Simulation summary

MgAlInHfO6 in R3, #146; r2SCAN+rVV10; E_form: -3.07 eV atom⁻¹
Sn3SSeTe in C2, #5, C2 order with 71% unlike pairs; r2SCAN meta-GGA; E_form: -0.34 eV atom⁻¹
NaLiZnTe2 in P3m1, #156; r2SCAN meta-GGA; E_form: -0.93 eV atom⁻¹
Re5Si in Cmmm; SevenNet-l3i5 (machine-learned potential); E_form: 0.10 eV atom⁻¹
Pb2ErSbO6 in Fm-3m, #225; DFT (PBEsol); E_form: -1.84 eV atom⁻¹
Ba2CoNaN in P4/mmm, #123; DFT-LDA; E_form: -0.34 eV atom⁻¹
cobalt arsenic sulfide in Pmn21, #31; RPA@r2SCAN; E_form: -0.53 eV atom⁻¹
Ga2Al2AsSb3 in Fmm2, Aem2 order; PET-OMAD-S (machine-learned potential); E_form: -0.17 eV atom⁻¹